Computed values

lead, thin film exposing the (001) face, approximately 7 Å thick | GGA-PBEsol | work function Φ 3.82 eV
(010) NbW$_{2}$Mo$_{2}$ surface (Cm, No. 8), 6.8 Å slab | r²SCAN | work function Φ 4.74 eV
Si$_{3}$C, thin film exposing the (11$\bar{2}$0) face, ~8 Å thick, outermost Si replaced by Ge | revPBE | work function Φ 4.27 eV
(010) HfPtSi$_{2}$ surface (Pmc2$_{1}$, No. 26), 20.4 Å slab | LDA | work function Φ 3.68 eV